Calculated properties

Within rev-vdW-DF2, HI on Al-terminated NiAl(100) (remark: some starts fell apart, so it may be short-lived) is found to have a ΔZPE_ads of 0.01 eV, a net QTAIM charge on the adsorbate of -0.11 e, a ΔΦ_ads at an area of 1.0 nm² per adsorbate of -0.23 eV and a highest harmonic wavenumber of the adsorbate of 1910 cm⁻¹.

Hf on Si's site next to Si on N's site in β-Si3N4 in P63/m (charge 0, spin 1/2, on the N site with 3 Si at a mean 1.74 Å, about C1 symmetry, nucleus: Hf with 4 N at 2.02 to 2.83 Å, part of the defect, 2.68 Å from the atom with the most spin) was studied in PBEsol on HSE06 geometries, where its spin-up minus spin-down electron count in the atom's Voronoi cell equals 0.184 electrons.

The Ca–Mg complex (Ca_Al–Mg_Al) in 2H-AlN (charge -1, spin 1/2, about Cs symmetry, nucleus: Mg with 4 N at 2.00 to 2.08 Å, part of the defect, 2.08 Å from the atom with the most spin) was studied in HSE06 (remark: the isotropic part lacks core polarization), where its A_iso(²⁵Mg) equals 3.19 MHz and its anisotropic ²⁵Mg hyperfine coupling constant b (A∥ = a + 2b) equals -0.37 MHz.

the gas-phase dissociative electron attachment e⁻ + InCpCl2 → InCpCl⁻ + Cl was studied in CCSD(T)//ωB97X-D3(BJ) (remark: not checked against measurements), where its reaction threshold energy from thermochemistry at 0 K equals 0.54 eV.

Within r2SCAN with half a core hole, an O atom (neighbours Ga at 1.88 Å (which has 4 O), Zn at 1.94 Å (4 O), In at 2.33 Å (5 O); 1.53 Å from the defect) at an O vacancy (charge +2; the missing O was bonded to 2 In, 1 Ga and 1 Zn; nearest metals Ga at 1.7 Å, Zn at 2.1 Å, In at 2.4 Å, In at 2.5 Å and In at 3.5 Å) in amorphous In-Ga-Zn oxide (In:Ga:Zn = 2:3:1) (1 eV broadening, energy scale calibrated to ZnO's measured peak) (remark: such values missed their lab check; a learned potential made the glass; includes a lasting rearrangement of the glass) is found to have an oxygen K-edge XAS onset (0.25 Mb cross-section threshold) of 531.51 eV, an E_centroid (O K-edge XAS, 528–548 eV) of 538.04 eV, an O K-edge XANES peak energy (peak 1 of 3) of 534.3 eV, an E_peak (O K-edge XAS, 2nd of 3 peaks) of 535.9 eV and an O K-edge XANES peak position (peak 3 of 3) of 540.8 eV.

Interstitial Ru (Ru_i) in α-Al2O3 (Q = 0, S = 1, ~S6) was studied in r2SCAN on HSE06 geometries (remark: the ground state is unsure), where its total net spin on aluminum atoms equals -0.01 electrons, its total net spin on oxygen atoms equals 0.43 electrons and its total net spin on ruthenium atoms equals 1.58 electrons.

The Se–H complex (Se_S–H_i) in molybdenite (MoS2) in P6_3/mmc (2H phase, experimental lattice parameters, -1 charge state, Cs symmetry) was studied in HSE06, where its H–S bond length at the defect equals 1.418 Å.

Within DD-PBE0 on HSE06 geometries, Ni on Zr's site in monoclinic ZrO2 in P21/c (charge +1, spin 1/2, about C1 symmetry, nucleus: O with 1 Ni at 1.85 Å and 2 Zr at 2.10 to 2.17 Å, 2.56 Å from the atom with the most spin) (remark: a lower, rearranged state exists) is found to have an a_iso(¹⁷O) of -8.28 MHz, an anisotropic ¹⁷O hyperfine coupling constant b (A∥ = a + 2b) of -7.85 MHz, an e²qQ/h for ¹⁷O of -7.86 MHz and a spin-up minus spin-down electron count in the atom's Voronoi cell of 0.039 electrons.

Within LAK on r2SCAN geometries, a Ga atom (bonded to 4 O; 3.46 Å from the defect) at interstitial H (charge -1; as H on metal; nearest metals In at 1.8 Å, In at 2.3 Å, Ga at 2.5 Å, In at 3.2 Å and Ga at 3.5 Å) in amorphous In-Ga mixed oxide with a molar In-to-Ga ratio of 2:1 (remark: such values missed their lab check; a learned potential made the glass; usually not the lowest form at this charge) is found to have a quadrupole interaction constant C_Q of the ⁷¹Ga nucleus of -17.4 MHz.

the step CH3OH* + Cl* → CH3O* + HCl* on Mo(110) with a preadsorbed Cl coverage of 5.3 nm⁻² (cell cross-section 1.12 nm^2) was studied in RPBE//rev-vdW-DF2 (remark: the layer rearranges into a higher form than its reference, and a lower one may exist), where its reaction barrier referenced to the separately adsorbed reactants equals 0.98 eV.

the transition state in the aqueous oxidation of the Ge-Ge bond of Ge(GeH3)2(OH)-GeH3 (a cluster model of germanium) by ClO⁻ (3 further explicit waters, etchant at 1 mol/L, one-step oxidation; at this point: 2 Ge-O bonds form, Ge-Ge breaks and O-Cl breaks) was studied in ωB97M-V/SMD//B3LYP-D4, where its WBI of the Ge–Ge bond to the leaving group equals 0.76, its intrinsic atomic orbital (IAO) charge on the Ge center equals 0.60 e, its IAO charge on the leaving Ge equals 0.23 e and its Wiberg bond order (WBO) of the forming germanium–oxygen bond equals 0.43.

An O atom (neighbours In at 2.12 Å (which has 6 O), In at 2.16 Å (6 O), In at 2.17 Å (6 O), In at 2.26 Å (5 O)) in amorphous In-Ga-Zn oxide (In:Ga:Zn = 4:1:1) (defect-free, quenched sample 5, 1 eV broadening, energy scale calibrated to ZnO's measured peak) was studied in r2SCAN with a full core hole (remark: not checked against measurements; a learned potential made the glass), where its O K-edge absorption intensity at the top of peak 1 of 2 (as a cross section) equals 0.86 Mb and its O K-edge XAS peak cross-section (peak 2 of 2) equals 1.04 Mb.